According to HSE06, ScAuSnS3 in Cmcm (on the lattice of YAuSnS3) has a calculated smallest direct gap of 1.675 eV.

According to r²SCAN, Bi<sub>2</sub>AsSe<sub>2</sub> in C2/m, monoclinic (remark: doubtful: it includes the strain energy of another functional's geometry) has an E<sub>f</sub> of -0.3 eV atom⁻¹.

At the rev-vdW-DF2 level, TeS2 in P212121 shows a VRH shear modulus G of 10.38 GPa, an E<sub>Hill</sub> of 25.78 GPa and a Poisson's ratio (Voigt–Reuss–Hill average) of 0.242.

At the GGA-PBEsol level, Cu<sub>2</sub>ZnGeTe<sub>4</sub> in Fmm2, orthorhombic shows an energy relative to the I-4 ordering of 1.856 meV atom⁻¹.